Simulation summary

hexagonal YNi<sub>3</sub>Al<sub>2</sub> [P6/mmm]
functional: DFT-r2SCAN
electrons per atom (filled shells, Y 4d): 2.2
band centre from the Fermi level (filled shells, Y 4d): -2.54 eV
electrons per atom (filled shells, Ni 3d): 8.9
band centre from the Fermi level (filled shells, Ni 3d): -2.17 eV
electrons per atom (filled shells, Al 3p): 2.4
band centre from the Fermi level (filled shells, Al 3p): -3.51 eV

monoclinic Ba<sub>3</sub>In<sub>2</sub>Te<sub>6</sub> [C2/c]
functional: r2SCAN+rVV10
electrons per atom (filled shells, Ba 5p): 6.0
band centre from the valence band top (filled shells, Ba 5p): -13.19 eV
electrons per atom (filled shells, In 5s): 1.1
band centre from the valence band top (filled shells, In 5s): -5.88 eV
electrons per atom (filled shells, In 5p): 1.9
electrons per atom (filled shells, Te 5s): 1.8

orthorhombic Fe<sub>6</sub>AlSi [Cmmm]
functional: DFT-r2SCAN
electrons per atom (filled shells, Fe 3d): 6.8
band centre from the Fermi level (filled shells, Fe 3d): -2.84 eV
electrons per atom (filled shells, Al 3p): 2.6
band centre from the Fermi level (filled shells, Al 3p): -4.05 eV
electrons per atom (filled shells, Si 3p): 3.2
band centre from the Fermi level (filled shells, Si 3p): -4.72 eV

cubic LaYZnIn [F-43m]
functional: DFT-r2SCAN
electrons per atom (filled shells, La 5d): 2.6
band centre from the Fermi level (filled shells, La 5d): -1.80 eV
electrons per atom (filled shells, La 4f): 0.1
band centre from the Fermi level (filled shells, La 4f): -0.92 eV
electrons per atom (filled shells, Y 4d): 2.0
band centre from the Fermi level (filled shells, Y 4d): -1.59 eV

RbCuAu2S2 [C2/m]
functional: r2SCAN+rVV10
electrons per atom (filled shells, S 3p): 4.8
band centre from the valence band top (filled shells, S 3p): -3.85 eV

monoclinic Sc<sub>3</sub>MgO [Cm]
functional: DFT-r2SCAN
electrons per atom (filled shells, Sc 3d): 1.8
band centre from the Fermi level (filled shells, Sc 3d): -1.35 eV
electrons per atom (filled shells, O 2p): 5.0
band centre from the Fermi level (filled shells, O 2p): -6.24 eV

LaCuAuSi2 [I-4m2]
functional: DFT-r2SCAN
electrons per atom (filled shells, La 5d): 2.4
band centre from the Fermi level (filled shells, La 5d): -2.89 eV
electrons per atom (filled shells, La 4f): 0.2
band centre from the Fermi level (filled shells, La 4f): -2.13 eV
electrons per atom (filled shells, Cu 3d): 9.7
band centre from the Fermi level (filled shells, Cu 3d): -3.31 eV

cubic LaScAgIn [F-43m]
functional: DFT-r2SCAN
electrons per atom (filled shells, La 5d): 2.5
band centre from the Fermi level (filled shells, La 5d): -2.09 eV
electrons per atom (filled shells, La 4f): 0.1
band centre from the Fermi level (filled shells, La 4f): -1.42 eV
electrons per atom (filled shells, Sc 3d): 1.5
band centre from the Fermi level (filled shells, Sc 3d): -1.42 eV

triclinic BaBi<sub>2</sub>F<sub>12</sub> [P-1]
functional: r2SCAN+rVV10
electrons per atom (filled shells, Ba 5p): 6.0
band centre from the valence band top (filled shells, Ba 5p): -8.17 eV
electrons per atom (filled shells, Bi 6s): 0.9
band centre from the valence band top (filled shells, Bi 6s): -7.44 eV
electrons per atom (filled shells, Bi 6p): 0.8
band centre from the valence band top (filled shells, Bi 6p): -3.07 eV

orthorhombic Rh<sub>3</sub>B<sub>2</sub> [Fdd2]
functional: DFT-r2SCAN
electrons per atom (filled shells, Rh 4d): 8.1
band centre from the Fermi level (filled shells, Rh 4d): -3.06 eV
electrons per atom (filled shells, B 2p): 2.3
band centre from the Fermi level (filled shells, B 2p): -4.46 eV

C10H8Br4N2Pt [Pc]
functional: r2SCAN+rVV10
electrons per atom (filled shells, C 2p): 2.8
band centre from the valence band top (filled shells, C 2p): -5.13 eV
electrons per atom (filled shells, Br 4p): 5.4
band centre from the valence band top (filled shells, Br 4p): -1.21 eV

trigonal Rb<sub>3</sub>Lu(PO<sub>4</sub>)<sub>2</sub> (rubidium lutetium double phosphate) [P-3m1]
functional: DFT-r2SCAN
electrons per atom (filled shells, Rb 4p): 6.0
band centre from the valence band top (filled shells, Rb 4p): -9.08 eV
electrons per atom (filled shells, Lu 5d): 1.3
band centre from the valence band top (filled shells, Lu 5d): -3.77 eV
electrons per atom (filled shells, Lu 4f): 14
band centre from the valence band top (filled shells, Lu 4f): -1.81 eV